First-principles data

| Crystal | Space group | Method | Mean atomic volume [A^3/atom] |
|---|---|---|---|
| PtPd3Zn2Si4 | C2 | PBEsol | 16 |